Relaxed structures from a DFT study of Au on Ge's site in Ge (Fd-3m); at the measured lattice

They can include metastable forms, forms that only their symmetry keeps from distorting, and reference structures, such as a clean host or a free molecule. Many lattices were held, and may come from another functional. Learned potentials proposed many of the starting structures, and made any amorphous part.

A supercell with the defect (1 Au and 215 Ge atoms, charge +1), relaxed in r2SCAN:
216
Lattice="-16.9712 0.0001 0 -0.0001 16.9732 0 0 0 -16.9735" pbc="T T T"
Ge -16.267 0.713 -16.269
Ge -10.606 0.709 -16.266
Ge -4.951 0.707 -16.264
Ge -13.447 3.544 -16.266
Ge -7.792 3.523 -16.262
Ge -2.131 3.54 -16.256
Ge -16.291 6.386 -16.256
Ge -10.607 6.364 -16.264
Ge -13.43 9.198 -16.27
Ge -7.776 9.185 -16.256
Ge -10.601 12.02 -16.269
Ge -4.931 11.997 -16.257
Ge -16.236 12.051 -16.343
Ge -7.771 14.841 -16.265
Ge -13.412 14.875 -16.268
Ge -2.117 14.856 -16.27
Ge -4.985 6.33 -16.249
Ge -2.156 9.163 -16.22
Ge -12.028 2.122 -14.856
Ge -0.71 2.124 -14.853
Ge -14.862 4.962 -14.855
Ge -14.882 10.599 -14.881
Ge -9.191 10.605 -14.853
Ge -12.025 13.433 -14.862
Ge -6.354 13.425 -14.855
Ge -0.717 13.404 -14.881
Ge -14.855 16.262 -14.862
Ge -9.193 16.26 -14.856
Ge -6.373 2.113 -14.846
Ge -9.201 4.941 -14.846
Ge -3.55 4.939 -14.837
Ge -0.761 7.745 -14.812
Ge -12.02 7.776 -14.848
Ge -6.376 7.765 -14.837
Ge -3.574 10.556 -14.811
Ge -3.539 16.266 -14.849
Ge -16.289 9.185 -13.452
Ge -13.449 12.026 -13.45
Ge -2.132 11.998 -13.452
Ge -16.262 14.838 -13.45
Ge -13.44 0.708 -13.44
Ge -7.784 0.696 -13.434
Ge -2.123 0.707 -13.437
Ge -16.275 3.543 -13.438
Ge -10.618 3.531 -13.434
Ge -4.959 3.522 -13.429
Ge -2.139 6.327 -13.398
Ge -13.446 6.368 -13.44
Ge -7.793 6.356 -13.429
Ge -10.607 9.192 -13.436
Ge -4.989 9.176 -13.397
Ge -7.772 12.012 -13.437
Ge -10.607 14.848 -13.44
Ge -4.947 14.841 -13.439
Ge -14.856 2.126 -12.032
Ge -9.197 2.118 -12.022
Ge -3.542 2.113 -12.014
Ge -6.37 4.945 -12.017
Ge -0.717 4.929 -12.001
Ge -12.031 4.95 -12.023
Ge -14.861 7.781 -12.03
Ge -9.202 7.773 -12.014
Ge -3.55 7.765 -12.01
Ge -12.03 10.6 -12.033
Ge -6.386 10.599 -12
Ge -0.715 10.601 -12.024
Ge -14.859 13.429 -12.027
Ge -9.189 13.431 -12.032
Ge -3.534 13.426 -12.03
Ge -12.023 16.265 -12.032
Ge -6.365 16.256 -12.023
Ge -0.716 16.258 -12.033
Ge -16.261 0.707 -10.617
Ge -10.609 0.706 -10.609
Ge -4.953 0.697 -10.603
Ge -13.442 3.536 -10.609
Ge -7.784 3.531 -10.603
Ge -2.126 3.521 -10.594
Ge -16.275 6.363 -10.613
Ge -10.618 6.362 -10.603
Ge -4.959 6.356 -10.594
Ge -13.445 9.193 -10.614
Ge -7.794 9.189 -10.594
Ge -2.132 9.184 -10.609
Ge -16.273 12.015 -10.61
Ge -10.608 12.026 -10.617
Ge -4.952 12.013 -10.612
Ge -7.779 14.845 -10.609
Ge -2.123 14.842 -10.613
Ge -13.434 14.854 -10.618
Ge -12.023 2.125 -9.197
Ge -6.365 2.118 -9.19
Ge -0.713 2.118 -9.19
Ge -3.543 4.94 -9.186
Ge -14.856 4.957 -9.197
Ge -9.197 4.95 -9.19
Ge -12.026 7.783 -9.193
Ge -6.375 7.773 -9.186
Ge -0.71 7.78 -9.196
Ge -14.848 10.612 -9.198
Ge -9.197 10.602 -9.19
Ge -3.536 10.605 -9.196
Ge -12.015 13.441 -9.207
Ge -6.358 13.432 -9.197
Ge -0.704 13.44 -9.198
Ge -14.847 16.273 -9.207
Ge -9.19 16.264 -9.197
Ge -3.533 16.261 -9.193
Ge -13.434 0.712 -7.783
Ge -7.778 0.706 -7.777
Ge -2.122 0.71 -7.78
Ge -16.261 3.544 -7.777
Ge -10.609 3.537 -7.777
Ge -4.953 3.531 -7.767
Ge -13.439 6.367 -7.78
Ge -7.784 6.362 -7.767
Ge -2.124 6.362 -7.78
Ge -16.266 9.196 -7.786
Ge -10.604 9.194 -7.781
Ge -4.952 9.192 -7.78
Ge -13.427 12.027 -7.792
Ge -7.771 12.026 -7.777
Ge -2.119 12.021 -7.786
Ge -4.948 14.848 -7.78
Ge -16.26 14.861 -7.793
Ge -10.602 14.854 -7.783
Ge -14.847 2.135 -6.369
Ge -9.189 2.125 -6.362
Ge -3.532 2.122 -6.357
Ge -12.022 4.959 -6.363
Ge -6.364 4.95 -6.354
Ge -0.716 4.961 -6.356
Ge -14.853 7.79 -6.364
Ge -9.193 7.783 -6.358
Ge -3.54 7.775 -6.369
Ge -12.006 10.618 -6.38
Ge -6.355 10.599 -6.357
Ge -0.698 10.617 -6.369
Ge -9.18 13.441 -6.369
Ge -3.526 13.434 -6.363
Ge -14.836 13.452 -6.387
Ge -12.013 16.275 -6.372
Ge -6.356 16.265 -6.363
Ge -0.698 16.28 -6.379
Ge -16.26 0.72 -4.958
Ge -10.602 0.712 -4.951
Ge -13.434 3.546 -4.95
Ge -13.407 9.196 -4.979
Ge -2.118 9.197 -4.96
Ge -16.245 12.042 -4.975
Ge -10.595 12.027 -4.958
Ge -13.427 14.86 -4.959
Ge -7.769 14.853 -4.95
Ge -2.119 14.878 -4.977
Ge -4.948 0.708 -4.945
Ge -7.778 3.537 -4.943
Ge -2.122 3.544 -4.938
Ge -16.262 6.38 -4.938
Ge -10.606 6.367 -4.945
Ge -4.947 6.368 -4.94
Ge -7.771 9.193 -4.938
Ge -4.936 12.026 -4.939
Ge -14.812 10.631 -3.577
Ge -0.686 13.472 -3.574
Ge -12.016 2.135 -3.538
Ge -6.356 2.126 -3.528
Ge -0.704 2.126 -3.537
Ge -14.86 4.958 -3.527
Ge -9.189 4.958 -3.529
Ge -3.533 4.962 -3.523
Ge -12.024 7.79 -3.532
Ge -6.354 7.782 -3.523
Ge -0.716 7.812 -3.505
Ge -9.189 10.612 -3.537
Ge -3.505 10.599 -3.507
Ge -6.358 13.428 -3.527
Ge -12.002 13.451 -3.549
Ge -14.837 16.285 -3.549
Ge -9.18 16.272 -3.538
Ge -3.525 16.263 -3.532
Ge -16.234 9.284 -2.16
Ge -2.035 12.05 -2.159
Ge -13.428 0.72 -2.125
Ge -7.769 0.706 -2.123
Ge -2.119 0.713 -2.118
Ge -16.273 3.54 -2.113
Ge -10.609 3.545 -2.124
Ge -4.949 3.543 -2.11
Ge -13.451 6.382 -2.125
Ge -7.772 6.365 -2.11
Ge -2.13 6.385 -2.095
Ge -10.601 9.196 -2.119
Ge -4.931 9.185 -2.096
Ge -13.415 12.04 -2.139
Ge -7.775 12.014 -2.113
Ge -4.934 14.836 -2.124
Ge -16.247 14.871 -2.139
Ge -10.595 14.86 -2.125
Ge -14.849 2.126 -0.71
Ge -9.197 2.118 -0.701
Ge -3.534 2.124 -0.703
Ge -6.383 4.932 -0.697
Ge -12.031 4.962 -0.7
Ge -0.715 4.955 -0.699
Ge -3.567 7.75 -0.652
Ge -14.886 7.816 -0.7
Ge -9.191 7.781 -0.703
Au -0.766 10.548 -0.65
Ge -12.02 10.617 -0.716
Ge -6.361 10.601 -0.699
Ge -9.189 13.439 -0.71
Ge -3.5 13.401 -0.699
Ge -14.818 13.468 -0.727
Ge -12.009 16.279 -0.715
Ge -6.353 16.257 -0.699
Ge -0.699 16.267 -0.716
